Simulation summary

Compound & System & Method & Remark & Result \\
\hline
a Si dangling bond (backed by two Ge and one Si) near the interface of HfO2/SiO2 on Si0.75Ge0.25(001) strained to Si & 0.6 Å into the Si0.75Ge0.25 from interface 4, the lower (001) face of Si0.75Ge0.25 against SiO2, total charge 0, reaction: Si-F + H2O → Si-OH + HF & HSE06 + transition-state theory with a kT/h prefactor & one path at one site in one model; not checked against measurements & base-10 logarithm of the zero-point-corrected forward rate in s⁻¹ at 125 °C -6.8; base-10 logarithm of the zero-point-corrected forward rate in s⁻¹ at 400 °C 1.5; log10 of the backward rate constant in s⁻¹, including ZPE correction, at 125 °C -3.3; log10 of the backward rate constant in s⁻¹, including ZPE correction, at 400 °C 3.6 \\
an N dangling bond (backed by two Ga and one Al) near the interface of Si3N4 on the polar faces of Al0.25Ga0.75N & 0.9 Å into the Al0.25Ga0.75N from interface 2, the N face, (000-1), of Al0.25Ga0.75N against Si3N4, total charge 0, reaction: N• + H2 → N-H + H & HISS + transition-state theory with a kT/h prefactor & one path at one site in one model; the released atom ends up bonded, not free; an end point may not be fully relaxed; more than one step, with one saddle converged; not checked against measurements & base-10 logarithm of the zero-point-corrected forward rate in s⁻¹ at 125 °C 9.5; base-10 logarithm of the zero-point-corrected forward rate in s⁻¹ at 400 °C 11.1 \\
N vacancy in the near-interface region of Si3N4 on polar-face GaN & 1.2 Å into the amorphous Si3N4 from interface 1, the Ga face, (0001), of GaN against Si3N4, total charge +1, reaction: the N vacancy + H2 → 2 H on its cations & HISS + transition-state theory with a kT/h prefactor & one path at one site in one model; not checked against measurements & base-10 logarithm of the zero-point-corrected forward rate in s⁻¹ at 125 °C 7.2; base-10 logarithm of the zero-point-corrected forward rate in s⁻¹ at 400 °C 9.8; log10 of the backward rate constant in s⁻¹, including ZPE correction, at 125 °C -19.0; log10 of the backward rate constant in s⁻¹, including ZPE correction, at 400 °C -5.7 \\
oxygen vacancy (V_O) close to the interface between amorphous Al2O3 and amorphous InGa3Zn2O8 & 0.7 Å into the amorphous Al2O3 from interface 1, total charge +1, reaction: H in the O vacancy → the vacancy + H on a nearby anion & r2SCAN + transition-state theory with a kT/h prefactor & one path at one site in one model; not checked against measurements & base-10 logarithm of the zero-point-corrected forward rate in s⁻¹ at 125 °C -19.0; base-10 logarithm of the zero-point-corrected forward rate in s⁻¹ at 400 °C -5.7 \\